Simulation summary

When CoPt$_{2}$Zn$_{8}$ (Immm, #71) is calculated with r²SCAN, the density of states at the Fermi level with spin-orbit coupling is 0.30 per eV per atom and the atomization energy per atom with SOC is 2.71 eV/atom.